With HSE06, we obtain for Sr3CaAg8Al8 [I4mm] an average volume per atom of 22.0 Å3/atom. With PET-OMAD-S (machine-learned potential), we obtain for AuPd2Si4 [R-3m, rhombohedral] an average volume per atom of 16.1 Å3/atom. Calculations on SnNiMn [P63/mmc, hexagonal] with PET-OMat-S (machine-learned potential) yield an average volume per atom of 15.2 Å3/atom. Calculations on RuCu2Al3 [P4/mmm] with r2SCAN+rVV10 yield an average volume per atom of 13.0 Å3/atom.